Formula, Space group, System, Theory, Remark, Result
trigonal SnCdTe2, P3m1, -, r2SCAN+rVV10, without LO-TO splitting, highest Γ-point phonon frequency 175 cm^-1
tetragonal WCo3AlCu, I4/mmm, -, HSE06 hybrid DFT, doubtful: it relaxed to a cell whose proportions differ from the given one's by over 8%, N(E) within ~0.4 eV of EF 0.348 states/eV per atom; electron spin polarization in an energy window around EF -9.74 %; maximum site-projected spin moment 1.826 μ_B
rhombohedral barium bismuth oxide, R-3, ε_biax = +0.75% in the (11-20) plane, HSE03, "doubtful: the cells may differ in a second way, such as a distortion that only some of them made, so their differences needn't come from the stated change", computed bandgap energy 0.54 eV
monoclinic Na2H2S, C2/c, -, DFT (PBEsol), -, lowest ω_opt(Γ) (< 0 if imaginary) 86.89 cm^-1; average ε∞ 3.733; orientationally averaged refractive index in the long-wavelength limit 1.932
orthorhombic KIn2, Imma, -, HSE06 hybrid DFT, -, formation energy -0.17 eV atom⁻¹
tetragonal B2NP, P-4m2, ε_biax = -1% in the (001) plane, B3LYP, -, computed Eg (direct) 2.180 eV
In4NP3, P3m1, -, r2SCAN meta-GGA, without LO-TO splitting, highest Γ-point phonon frequency 512 cm^-1
tetragonal BeAl2SiAs4, I-42m, -, PET-OMat-S (machine-learned potential), -, lowest ω_opt(Γ) (< 0 if imaginary) 108.1 cm^-1